Simulation summary

Formula & Case & Functional & Remark & Segregation energy to the free surface, referenced to a substitutional solute in bulk Mo, without solute migration to another surface site after cleavage (negative favours segregation) [eV] \\
\hline
P at a Σ = 5 (001) twist boundary in bcc Mo & 1 solute atom per 0.99 nm² & r2SCAN & not checked against measurements & -2.79 \\